formula & space group & case & functional & remark & γ$_{surf}$ [J m-2] \\
\hline
(10$\bar{1}$0) PtAg$_5$ surface & P$\bar{6}$2m & 8.5 Å film & r2SCAN+SOC & doubtful: it includes the strain energy of another functional's geometry & 1.08 \\
(11$\bar{2}$0) BaThSb$_2$ surface & R$\bar{3}$m & 4.6 Å film & r2SCAN+SOC & doubtful: it includes the strain energy of another functional's geometry & 0.70 \\